{"compound": "ZnCu2I4", "space_group": "P-42m", "method": "PBEsol", "remark": "doubtful", "mean electron mass [m_e]": 0.22}
{"compound": "AlAuYLi", "space_group": "F-43m", "method": "PBEsol", "remark": "doubtful", "mean electronic relative permittivity": 22.21, "mean lattice thermal conductivity at 300 K [W/(m K)]": 4.578, "mean lattice thermal conductivity at 300 K with a single isotope of each element [W/(m K)]": 4.594, "long-wavelength refractive index (mean over directions)": 4.713}
{"compound": "HfCaGeO5", "space_group": "C2/c", "system": "+2% biaxial strain in the (001) plane", "method": "PBEsol", "calculated band gap [eV]": 3.6}
{"compound": "HfZrN2", "space_group": "Pmmn", "method": "PBEsol", "density of states within about 0.2 eV of the Fermi level [states/eV per atom]": 0.304, "shear modulus (Hill average) [GPa]": 170.1, "Young's modulus (Hill average) [GPa]": 424.2, "Poisson's ratio (Hill average)": 0.247, "longitudinal speed of sound in a polycrystal [km/s]": 6.883, "transverse speed of sound in a polycrystal [km/s]": 3.990}
{"compound": "SiC", "space_group": "P3m1", "system": "-1.5% uniaxial strain along [11-20]", "method": "PBEsol", "lowest optical phonon at the zone centre (negative if imaginary) [cm⁻¹]": 161.3}
{"compound": "BiAl4InSb4", "space_group": "Cm", "method": "PBEsol", "remark": "doubtful", "mean electronic relative permittivity": 14.00, "long-wavelength refractive index (mean over directions)": 3.742}
{"compound": "CdPd5", "space_group": "P4/mmm", "method": "PBEsol", "bulk modulus [GPa]": 179}
{"compound": "HfFe4Si3", "space_group": "P4/mmm", "system": "-2% biaxial strain in the (001) plane", "method": "PBEsol", "remark": "doubtful: the average over energy may be far from the value at the Fermi level itself, and can even change the other way", "density of states within about 0.2 eV of the Fermi level [states/eV per atom]": 0.345}
{"compound": "SnNiO3", "space_group": "R3c", "method": "r2SCAN", "remark": "not the ground state", "calculated band gap [eV]": 1.1}
{"compound": "InGa2BP4", "space_group": "R3m", "system": "+1% biaxial strain in the (0001) plane, other dimensions held", "method": "PBEsol", "remark": "doubtful: the gap is so narrow that the bands may be crossed or inverted", "calculated smallest direct gap [eV]": 0.084}
{"compound": "Bi2O2Se", "space_group": "I4/mmm", "system": "+1.2% shear strain between [100] and [001]", "method": "r2SCAN", "energy relative to the unstrained cell [meV/atom]": 0.076, "shear stress [GPa]": 0.109}
{"compound": "Au2GaScO6", "space_group": "P2/m", "method": "HSE06", "calculated band gap [eV]": 2.6}
{"compound": "IrNiRu2Sr2As4", "space_group": "C222", "system": "-2.4% biaxial strain in the (010) plane", "method": "PET-OMat-S (machine-learned potential)", "remark": "without LO-TO splitting", "top optical phonon [cm-1]": 280}
{"compound": "MoHf2", "space_group": "Cmcm", "method": "SCAN", "calculated band gap [eV]": 0.0}
{"compound": "HfCo2In", "space_group": "Fm-3m", "method": "HSE06", "density of states within about 0.2 eV of the Fermi level [states/eV per atom]": 0.407, "spin polarisation near the Fermi level [%]": -45.03, "largest spin moment on one atom [μB]": 1.840}
{"compound": "VNbN2", "space_group": "P3m1", "system": "on the lattice of NbAlN2", "method": "PBEsol+DMFT", "calculated band gap [eV]": 0.0}
{"compound": "tetragonal WBaO4", "method": "LDA", "volume [Å³/atom]": 16}
{"compound": "Al2In3P2As3", "space_group": "R3m", "method": "PBEsol", "calculated band gap [eV]": 0.6}
{"compound": "Ag2ZnPt", "space_group": "P-6m2", "method": "PBEsol", "energy of formation [eV/atom]": 0.0}
{"compound": "Nb5TaZr2Se12", "space_group": "P1", "method": "HSE06", "energy of formation [eV/atom]": -1.0}
{"compound": "SnCd3S3Te", "space_group": "R3m", "method": "PET-OMAD-S (machine-learned potential)", "lowest optical phonon at the zone centre (negative if imaginary) [cm⁻¹]": 45.81}
{"compound": "InGaBP3", "space_group": "P3m1", "method": "AM05", "energy of formation [eV/atom]": 0.0}
{"compound": "GaIn4As5", "space_group": "Imm2", "method": "AM05", "remark": "doubtful: it includes the strain energy of another functional's geometry", "energy of formation [eV/atom]": -0.2}
{"compound": "VRu", "space_group": "Cmmm", "method": "PBEsol", "remark": "without LO-TO splitting", "top optical phonon [cm-1]": 272}
{"compound": "Mg2SnTl2Te4", "space_group": "C2/m", "method": "r2SCAN", "energy of formation [eV/atom]": -0.6}
{"compound": "Zn2LaBaSi2", "space_group": "P-3m1", "system": "+1% biaxial strain in the (0001) plane", "method": "r²SCAN+D3(BJ)-ATM+SOC", "volume [Å³/atom]": 25}
{"compound": "Ti2CSi MAX phase", "method": "PBEsol", "energy of formation [eV/atom]": -0.9}
{"compound": "RbGaBrCl2", "space_group": "P1", "method": "r2SCAN", "volume [Å³/atom]": 34}
{"compound": "Pt2HfSc2", "space_group": "P-3m1", "method": "r2SCAN", "resistivity from phonons at 300 K (in the basal plane) [μΩ cm]": 28.62, "resistivity from phonons at 300 K (along c) [μΩ cm]": 49.37, "electron-phonon coupling constant λ": 0.304, "electrons' mean free path at 300 K [nm]": 7.711}
{"compound": "NbLaS4", "space_group": "I41/a", "method": "r2SCAN", "volume [Å³/atom]": 25}
{"compound": "Au2SbTe", "space_group": "P-6m2", "method": "HSE06", "volume [Å³/atom]": 24}
{"compound": "Al6PSb5", "space_group": "P3m1", "method": "TASK", "mean electron mass [m_e]": 0.24}